First-principles data

aqueous cleavage of the Ti-N bond of Ti(OH)3-NHTi(OH)3 (a cluster model of the oxidised surface of a nitride of Ti) by oxalic acid, 3 further explicit waters, etchant at 1 mol/L, a path on which the metal first binds the new group / ωB97M-V/SMD//B3LYP-D4 (remark: this method missed its lab check; includes the metal's uptake of water; the metal may hold too few waters; forms with a further bridge, which can be much lower, were left out) / Gibbs energy of the reactant complex relative to the separated reactants (25 °C): -58.0 kJ/mol / Gibbs energy of the first transition state relative to the separated reactants (Ti-O forms, 25 °C): -39.8 kJ/mol / Gibbs energy of the first intermediate relative to the separated reactants (with the bond whole and a new group other than water on the metal, 25 °C): -66.6 kJ/mol / Gibbs energy of the second transition state relative to the separated reactants (Ti-O forms, 25 °C): -33.0 kJ/mol / Gibbs energy of the third transition state relative to the separated reactants (Ti-N breaks, 25 °C): -68.1 kJ/mol
hexagonal lanthana, complex of F incorporated on the O sublattice and N incorporated on the O sublattice, charge -1, spin 1/2, on the O site with 6 La at a mean 2.73 Å and the O site with 4 La at a mean 2.39 Å, about Cs symmetry, nucleus: La with 6 O at 2.37 to 2.97 Å and 1 N at 2.40 Å, 3.82 Å from the atom with the most spin / PBEsol on HSE06 geometries (remark: this charge is never the stable one; the defect's images may have set the spin's place) / net spin on the atom (in its Voronoi cell): 0.084 electrons
α-Ga2O3 (R-3c) with Cl on 2.08% of the O sites (1.3×10²¹ cm⁻³), periodic array of neutral dopants, at the undoped r2SCAN lattice, no spin-orbit coupling / TASK on r2SCAN geometries (remark: not checked against measurements) / shift of the valence band edge on doping (aligned at the host's cores): -0.019 eV / spectral weight kept by the valence band edge: 96 % / share of the valence band edge on Cl: 1.7 % / shift of the conduction band edge on doping (aligned at the host's cores): -0.016 eV / spectral weight kept by the conduction band edge: 98 % / share of the conduction band edge on Cl: 0.9 %
am-HfO2 with a surface OH concentration of 6.7 per nm², surface Hf atom (bonded to 6 O, and to N of the adsorbate; 3.0 Å below the adsorbate-free surface's top heavy atom) beside the adsorbed product of the step O-Hf(NMe2)3* + H2O → O-Hf(NMe2)2(OH)* + HNMe2 (earlier: Hf(NMe2)4 binds at O-H and loses NMe2 as HNMe2), coverage 0.84 per nm² / r2SCAN ΔSCF on r2SCAN+rVV10 geometries (remark: its lab check passed, but had no case like this; one small patch, and a learned potential made the glass; the product may have lower forms; less sure for a transition metal in a compound) / core-level Hf 4f7/2 binding-energy shift (relative to the substrate's own line): 0.46 eV / initial-state part of the Hf 4f7/2 shift (relative to the substrate's own line): 0.45 eV / final-state (screening) part of the Hf 4f7/2 shift (relative to the substrate's own line): 0.01 eV
amorphous In-Zn oxide (In:Zn = 5:1), O atom (bonded to 3 In and 1 Zn; 3.09 Å from the defect) at an O vacancy holding one H (charge +1; as H on metal; the missing O was bonded to 2 In and 1 Zn; nearest metals Zn at 1.9 Å, In at 2.2 Å, In at 2.6 Å, Zn at 2.7 Å and In at 3.3 Å) / DFT (r2SCAN) (remark: such values missed their lab check; a learned potential made the glass; includes a lasting rearrangement of the glass) / quadrupole coupling C_Q of ¹⁷O: 3.87 MHz / field-gradient asymmetry η: 0.33
N at the O site near the Al0.25Ga0.75N(0001) interface with Al2O3 on top, 1.0 Å into the amorphous Al2O3 from interface 1, the Ga face, (0001), of Al0.25Ga0.75N against Al2O3, at a site bonded to 2 Al + 1 Ga / TASK (remark: one site in one model; shallow levels aren't counted; a nearby site is lower; a lower state of another sort isn't counted; includes a wider rearrangement of the stack) / stable charge with the Fermi level at the VBM of Al0.25Ga0.75N: 3 e / stable charge with the Fermi level at the CBM of Al0.25Ga0.75N: -1 e
intermediate of the gas-phase oxidative addition Rh(MeCp) + PH3 → RhH(MeCp)(PH2), triplet, with both the old and the new bonds / ωB97M-V//ωB97X-D3(BJ) (remark: not checked against measurements) / enthalpy at 298 K relative to the separated reactants: -102.9 kJ/mol
the aqueous cleavage of the In-As bond of InCl2(H2O)-AsH2 (a cluster model of InAs) by water, 3 further explicit waters, in pure water, hydrolysis / ωB97M-V/SMD//B3LYP-D4 (remark: this method missed its lab check; includes the metal's uptake of water; the metal may hold too few waters) / electronic energy of the product complex relative to the separated reactants: 0.6 kJ/mol
reaction Ru(dmbd)(CO)2* → Ru(dmbd)(CO)* + CO* on Ru(10-15), dmbd: 2,3-dimethylbutadiene / r2SCAN+rVV10//rev-vdW-DF2 (remark: the same calculation in rev-vdW-DF2 missed its lab check; a bond is so stretched that an adsorbate may be little more than its pieces; the path may not begin at the reactant's pose; no saddle, as the path falls straight to the products) / energy of the proposed path's top above the adsorbed reactant: 0.04 eV
gaseous SiHCl2Br, name: bromodichlorosilane / G0W0@ωB97X-D3(BJ)//ωB97X-D3(BJ) / binding energy of occupied level 1 (counted from the highest, with levels of like energy grouped): 11.4 eV / binding energy of occupied level 2 (counted from the highest, with levels of like energy grouped): 12.3 eV / binding energy of occupied level 3 (counted from the highest, with levels of like energy grouped): 12.8 eV / binding energy of occupied level 4 (counted from the highest, with levels of like energy grouped): 14.4 eV / binding energy of occupied level 5 (counted from the highest, with levels of like energy grouped): 14.8 eV / binding energy of occupied level 6 (counted from the highest, with levels of like energy grouped): 14.9 eV
otherwise H-covered Si(110), band of the Si-Cl stretch of Cl bonded to Si (2 modes per cell) at the reacting site after the step SiH2Cl2(g) → SiH2Cl* + Cl* (at two bonded surface atoms (bare Si and bare Ge)), 1.3 nm² cell / r2SCAN+rVV10 (remark: the product may have lower forms) / mean length of the stretching bonds: 2.071 Å / Cartesian force constant between the bond's two atoms (along the bond): 13.8 eV/Å²
pristine (110) face of NiAl, ordered monolayer of the phosphonic acid C10H6F17O3P (R-PO(OH)2 → RPO3H* + ½ H2, R = 1H,1H,2H,2H-perfluorodecyl), 3.46 molecules per nm², 2 per cell / BEEF-vdW on rev-vdW-DF2 geometries (remark: this kind of calculation missed its lab check; such changes were mostly too negative) / change in work function on coating: -0.34 eV
amorphous In-Zn oxide (In:Zn = 1:5), Zn atom (bonded to 4 O; 3.51 Å from the defect) at interstitial H (charge +1; as a hydroxyl; nearest metals Zn at 2.2 Å, Zn at 2.4 Å, Zn at 2.4 Å, Zn at 2.7 Å and In at 2.7 Å) / LAK on r2SCAN geometries (remark: such values missed their lab check; a learned potential made the glass; includes a lasting rearrangement of the glass) / quadrupole coupling C_Q of ⁶⁷Zn: 12.2 MHz
a-InGaZnO (In:Ga:Zn = 1:2:1), Ga atom (bonded to 5 O; 3.49 Å from the defect) at interstitial H (charge +1; as a hydroxyl; nearest metals Zn at 2.4 Å, Ga at 2.5 Å, In at 2.7 Å, Zn at 2.8 Å and Zn at 2.9 Å) / HSE06 on r2SCAN geometries (remark: such values missed their lab check; a learned potential made the glass; the sign means little, as η is near 1) / quadrupole coupling C_Q of ⁷¹Ga: -14.3 MHz
titanium aluminide (TiAl) (P4/mmm), free-standing (111) nanofilm (thickness 2.31 nm), indices of the four-atom cell, 10 atomic layers / PBEsol on rescaled r2SCAN geometries (remark: not checked against measurements) / excess energy over the bulk crystal (0 K): 0.162 eV/atom / excess energy per nominal surface area (0 K): 1.89 J/m²
Ga3AlP4 (P-43m), B on P's site, an ordered alloy / DFT (r2SCAN) / distance from the B atom to its nearest neighbour, Ga (charge 0): 2.11 Å / displacement of the B atom from the lattice site (charge 0): 0.07 Å / distance from the B atom to its nearest neighbour, Ga (charge -1): 2.08 Å / displacement of the B atom from the lattice site (charge -1): 0.09 Å
aqueous speciation reaction [Ca(C2H6O7P2)(H2O)5] + H2O = [Ca(C2H5O7P2)(H2O)6]^- + H^+, ligand, in any protonation state: 1-hydroxyethane-1,1-diphosphonate / PBE0-D3(BJ)/SMD//B3LYP-D4 with 12 explicit outer waters (remark: the same calculation in ωB97M-V/SMD missed its lab check; the method's mean absolute error on like measurements is 2.2 log units) / pKa at 25 °C: 4.6
gas-phase dissociative ionization e⁻ + GeCl2(NEtMe) → GeCl2 + NEtMe⁺ (rearranged) + 2 e⁻ / CCSD(T)//ωB97X-D3(BJ) (remark: not checked against measurements) / thermochemical threshold energy at 0 K: 6.50 eV
Ga on Si's site near the interface of SiO2 on the polar faces of Al0.25Ga0.75N, 1.8 Å into the amorphous SiO2 from interface 1, the metal face, (0001), of Al0.25Ga0.75N against SiO2, at a site bonded to 4 O / TASK (remark: one site in one model; involves a charge at which the stack's own anions bond to each other; the same calculation in HSE06 missed its lab check) / effective correlation energy U (charge 0): 0.47 eV
surface-hydroxylated α-Al2O3(0001) with bridge-bonded OH at an areal density of 15.3 nm⁻², band of the O-H stretch of hydrogen-bonded OH bonded to two Al (one mode per cell) at the reacting site after the step Ru(dmbd)(CO)3 → Ru(dmbd)(CO)2* + CO (dmbd = 2,3-dimethylbutadiene), 1.4 nm² cell / DFT (PBEsol) (remark: such values missed their lab check in r2SCAN+rVV10; the product may have lower forms) / harmonic wavenumber: 3495 cm-1
SiO2(101) (α-cristobalite, single SiOH: 4.9 nm⁻²), Cl atom (in Cl3HMoO2; bonded to Mo) of the adsorbed product of the step O-MoCl4* + H2O2 → O-MoCl3(OOH)* + HCl (earlier: MoCl5 binds at O-H and loses Cl as HCl), coverage 0.61 per nm² / r2SCAN on r2SCAN+rVV10 geometries (remark: the product may have lower forms) / Bader charge of Cl (ground state): -0.45 e / Bader charge of Cl (with the core hole, counting its charge): 0.12 e / adsorbate's gain of Bader electrons with the core hole (which overstates the charge transfer): 0.18
gaseous CH2CCHNCH2 / PBE0-D3(BJ) / dipole moment: 1.33 D / HOMO energy: -7.16 eV / theoretical HOMO-LUMO gap: 6.00 eV / zero-point energy: 203.4 kJ/mol / standard entropy at 298 K: 303 J/(mol K)
monoclinic ZrO2 (P21/c), Mg on Zr's site next to a vacancy of O, charge +1, spin 1/2, on the O site with 3 Zr at a mean 2.09 Å, about C1 symmetry, nucleus: Mg with 6 O at 2.06 to 2.19 Å, part of the defect, 2.19 Å from the atom with the most spin / PBEsol on HSE06 geometries (remark: this charge is never the stable one) / quadrupole coupling eQVzz/h of ²⁵Mg: -7.28 MHz / net spin on the atom (in its Voronoi cell): -0.003 electrons
decomposition of adsorbed CH3F to adsorbed CH3 and adsorbed F on silicon-terminated HfSi(210) (indexed with b < c < a) / r2SCAN+rVV10//rev-vdW-DF2 (remark: the same calculation in rev-vdW-DF2 missed its lab check; a structure isn't fully relaxed) / activation barrier from the adsorbed reactant: 0.59 eV / energy of the transition state relative to the gas-phase reactant: -0.15 eV